rVV10+SOC predicts that a 2D form of NpO2F2 (R-3m) (2L) has a valence band maximum below the vacuum level of 7.51 eV.
MS1 gives the (11-20) surface of NaLi2LaP2 (P-3m1) (10.7 Å film) a valence band maximum below the vacuum level of 3.86 eV.
hybrid DFT (HSE06) gives ordered Sr0.2Ca0.8S(1 0 0) (C2/m) (5.8 Å thick film) a valence band maximum below the vacuum level of 4.61 eV.
r²SCAN+D3(BJ) predicts that the (001) surface of BaSnS3 (Pnma) (7.3 Å film) has a valence band maximum below the vacuum level of 4.75 eV.
DFT (r2SCAN) predicts that the (001) surface of ZnAs2 (P21/c) (11.7 Å film) has a valence band maximum below the vacuum level of 5.21 eV.
hybrid DFT (HSE06) gives MnBiS2Br(1 0 0) (C2/m) (6.2 Å thick film) (remark: not the ground state) a valence band maximum below the vacuum level of 4.98 eV.
r²SCAN+D3(BJ)-ATM gives Ga3N2P(11-20) (P3m1) (5.1 Å thick film) a valence band maximum below the vacuum level of 5.38 eV.
DFT (LDA) predicts that a 2D form of AsSeCl has a valence band maximum below the vacuum level of 6.06 eV.